At the HSE06 on r2SCAN geometries level, a Ga atom (bonded to 4 O; 3.65 Å from the defect) at an O vacancy holding two H (charge 0; as two H on metals; the missing O was bonded to 2 Ga and 1 Zn; nearest metals Ga at 1.7 Å, Ga at 1.9 Å, Zn at 3.4 Å, In at 3.9 Å and Ga at 4.1 Å) in amorphous InGaZnO4 of low density (5.24 g/cm³) (remark: such values missed their lab check; a learned potential made the glass) shows a C_Q(⁷¹Ga) of -10.7 MHz.
According to rev-vdW-DF2//r2SCAN+rVV10, MeOH adsorbed on amorphous SiO2 with 4.1 OH per nm² (coverage 0.69 per nm², intact) (remark: the same calculation in r2SCAN+rVV10 missed its lab check; one small patch, and a learned potential made the glass; the surface is metastable, as it has a lower form) has an adsorption energy, negative when adsorption is favourable of -0.87 eV.